{"compound": "bare tetragonal SrTiO3(001), SrO-ended", "system": "recoil ejection of O from the surface, kick along the outward normal to the O atom, which has 1 O-Ti and 4 O-Sr bonds to the surface and is outermost, 1.21 nm² cell at 0 K, one trajectory after a recoil of 10.05 eV", "method": "r2SCAN molecular dynamics", "remark": "the fragment may still share charge with the slab where its flight was stopped", "E_kin,⊥ of the O atom at 4.98 fs [eV]": 9.04, "E_kin,⊥ of the O atom at 10.36 fs [eV]": 7.45, "E_kin,⊥ of the O atom at 15.29 fs [eV]": 6.08, "E_kin,⊥ of the O atom at 21.96 fs [eV]": 4.68, "E_kin,⊥ of the O atom at 29.52 fs [eV]": 3.72, "E_kin,⊥ of the O atom at 36.47 fs [eV]": 3.16}
{"compound": "fluorinated bixbyite In2O3(111), with 10.1 F per nm²", "system": "recoil ejection of O from the surface, kick along the outward normal to the O atom, which has 3 O-In bonds to the surface and lies 1.27 Å below the highest atom, 1.78 nm² cell at 0 K, one trajectory after a recoil of 7.199 eV", "method": "r2SCAN molecular dynamics", "E_kin,⊥ of the O atom at 5.89 fs [eV]": 6.28, "E_kin,⊥ of the O atom at 12.62 fs [eV]": 3.99, "E_kin,⊥ of the O atom at 19.97 fs [eV]": 2.07, "E_kin,⊥ of the O atom at 32.21 fs [eV]": 1.12, "E_kin,⊥ of the O atom at 47.99 fs [eV]": 0.62, "E_kin,⊥ of the O atom at 68.99 fs [eV]": 0.36}